DFT-PBEsol predicts that an I substitutional on Te (I_Te) in cubic BiSr4Te3 [#221] (1 in 12) has a density of states within about 0.4 eV of the Fermi level of 0.442 states/eV per atom.
DFT-r2SCAN gives tetragonal ordered Hf0.2Zr0.6Ti0.2N [#107] a lattice constant a of 3.197 Å and a lattice constant c of 22.57 Å.
SevenNet-l3i5 (machine-learned potential) predicts that monoclinic MnTi4Zr [#12] (remark: doubtful: it relaxed to a cell whose proportions differ from the given one's by over 8%) has a bulk modulus of 119 GPa.
DFT-HSE06 gives F substituting for N (site 2 of 3) in Nb2MoN3 [P-6m2] (1 in 24) (remark: doubtful: the cells may differ in a second way, such as a distortion that only some of them made, so their differences needn't come from the stated change) a density of states within about 0.4 eV of the Fermi level of 0.356 states/eV per atom.
PET-OMAD-S (machine-learned potential) predicts that tetragonal NbTa2Si2 [#127] has a shear modulus (Hill average) of 107.9 GPa, a Young's modulus (Hill average) of 272.9 GPa, an elastic constant C11 of 338.0 GPa, an elastic constant C12 of 124.7 GPa, an elastic constant C13 of 132.4 GPa and an elastic constant C33 of 285.1 GPa.
DFT-r2SCAN predicts that a (1 1 0)-oriented surface of tetragonal La2Sr [#139] (5.3 Å film) has a mean distance to the nearest neighbour of 3.634 Å, a distance between the film's outermost nuclei of 3.390 Å and a shortest distance between two atoms of 3.427 Å.
DFT-HSE06 gives a neutral missing In atom (V_In) (site 2 of 4) in tetragonal In9Sc2Ca [#123] (24-atom cell) (remark: doubtful) a density of states within about 0.4 eV of the Fermi level of 0.423 states/eV per atom.
DFT-HSE06 gives a (0 1 0)-oriented surface of orthorhombic Co5FeZr6 [#65] (13.3 Å film) (remark: doubtful: it includes the strain energy of another functional's geometry) a surface energy of 2.12 J/m2.
mTASK predicts that a sheet of HgB2C8N8 [P-3m1] (2 layers) has an ionization potential of 10.12 eV.
DFT-r2SCAN predicts that a S substitutional on P (S_P) in tetragonal ScSrP [#129] (1 in 8) has a substitution energy of -0.67 eV.
vdW-DF2 gives orthorhombic RuTa5 [#65] (remark: doubtful: it includes the strain energy of another functional's geometry) a formation energy of -0.11 eV/atom.
DFT-HSE06 predicts that cubic Pd2Pu [#227] has a calculated band gap of 0.00 eV.
DFT-PBEsol predicts that a W substitutional on Ba (W_Ba) in NiAs-type baria (1 in 18) (remark: doubtful: the moment doesn't fit the electron count, so bands are partly filled on this k-mesh) has a calculated widest gap near the Fermi level of 2.210 eV and a calculated gap between filled and empty levels of 0.000 eV. Experiment gives undoped BaO (NaCl structure, Fm-3m) a band gap of 3.98 eV (2 K, direct, at X).
DFT-r2SCAN predicts that monoclinic Ru5Nb3Ti2 [#12] has a shortest distance between two atoms of 2.597 Å.
DFT-PBEsol predicts that an Al substitutional on Ge (Al_Ge) in tetragonal GaNaGeS4 [#82] (1 in 4) has a net spin moment of the cell of 0.908 μB and a largest spin moment on one atom of 0.077 μB.
DFT-r2SCAN predicts that a neutral O self-interstitial (O_i) in monoclinic ordered Mg0.125Zn0.875O [#12] (48-atom cell, from the pure elements) has a formation energy of 1.94 eV.
r2SCAN+rVV10 gives a Mn substitutional on Cr (Mn_Cr) in trigonal CrMgRbF6 [#149] (1 in 6) a net spin moment of the cell of 19 μB and a largest spin moment on one atom of 3.416 μB.
DFT-HSE06 predicts that neutral antisite Pd on the Y sublattice (Pd_Y) in rhombohedral Al3Pd4Y [#166] (32-atom cell, from the pure elements) (remark: doubtful: it includes the strain energy of another functional's geometry) has a formation energy of 1.97 eV.
SOGGA predicts that a S substitutional on As (S_As) (next to 2 Al and 2 Ga) in tetragonal ordered Ga0.75Al0.25As [#115] (1 in 16) (remark: doubtful) has a substitution energy of 0.07 eV.
DFT-HSE06 predicts that a (1 1 0)-oriented surface of thortveitite-type scandium digermanate [#12] (5.1 Å film) has a calculated smallest direct gap of 5.600 eV.
rev-vdW-DF2 gives orthorhombic Co5RuWNb [#25] a density of states within about 0.4 eV of the Fermi level of 0.972 states/eV per atom.
DFT-r2SCAN predicts that tetragonal CrTiHf2N4 [#119] has a formation energy of -1.60 eV/atom.
DFT-HSE06 predicts that a neutral missing Sr atom (V_Sr) in tetragonal RhRuSr2Ge2 [#115] (24-atom cell) has a density of states within about 0.4 eV of the Fermi level of 0.355 states/eV per atom.
DFT-r2SCAN gives a Ni substitutional on Pd (Ni_Pd) in tetragonal Al5Pd [#140] (1 in 8) a substitution energy of 0.40 eV.
HISS+SOC predicts that a neutral missing Se atom (V_Se) (site 5 of 5) in trigonal ordered InTe0.125S0.25Se0.625 [#156] (48-atom cell) has a calculated widest gap near the Fermi level of 0.683 eV and a calculated gap between filled and empty levels of 0.683 eV.
PET-OMat-S (machine-learned potential) gives a (1 0 0)-oriented surface of monoclinic WTiSi4 [#12] (13.6 Å film) a surface energy of 1.00 J/m2.
TM gives orthorhombic ordered Hg0.5Zn0.5S [#33] a calculated smallest direct gap of 0.817 eV.
GAM gives a Nb substitutional on Ta (Nb_Ta) (site 4 of 4) in trigonal Cr2Ta4C3 [#156] (1 in 16) a density of states within about 0.4 eV of the Fermi level of 0.444 states/eV per atom.
DFT-HSE06 predicts that tetragonal ordered RbTl2Ta0.5Nb0.5Se4 [#111] (remark: doubtful: it includes the strain energy of another functional's geometry) has an energy of mixing from RbTl2NbSe4 and RbTl2TaSe4 in the I-42m structure of 0.005 meV/atom.
EAM (force field) gives Fe10CoPd [C2/m] a volume of 11.9 Å³/atom.
DFT-r2SCAN gives monoclinic In3Cu [#11] a formation energy of 0.02 eV/atom.
BEEF-vdW gives Sc2Co3Cu3Au [Cm] a density of states within about 0.4 eV of the Fermi level of 0.688 states/eV per atom, a spin polarisation near the Fermi level of -28.07 % and a largest spin moment on one atom of 1.303 μB.